First-principles data

Formula, System, Method, Remark, Decadic logarithm of the barrier-crossing rate constant in s⁻¹ from the adsorbed state at 25 °C, Decadic logarithm of the barrier-crossing rate constant in s⁻¹ from the adsorbed state at 250 °C, Decadic logarithm of the barrier-crossing rate constant in s⁻¹ from the adsorbed state at 600 °C
(2×1)-reconstructed Ge(100) surface with each dimer atom capped by a single F, "etch step (*Ge)2(*GeF)GeF + HF(g) → (*Ge)2GeF2 + *GeHF (HF breaking the Ge-Ge dimer bond), 1.28 nm² cell", transition-state theory on HSE06-D3(BJ)//r2SCAN+rVV10, r2SCAN+rVV10 missed its lab check on barriers, -10.5, -0.6, 4.7